## nitrogen substituting for oxygen in amorphous InGaZnO4, first shell of the O site before the defect is introduced: Zn at 1.97 Å, In at 2.06, 2.20 and 2.21 Å
DFT-HSE06 results
remark: a learned potential made the glass; not checked against measurements, and a related check on crystals missed; one site in one model
energy change on filling the oxygen vacancy from ½N2 (charge 0 before and -1 after, Fermi level at the conduction band edge, negative if favourable): 0.66 eV
energy change on filling the oxygen vacancy from ½N2 (charge +2 before and -1 after, Fermi level at the conduction band edge, negative if favourable): 0.20 eV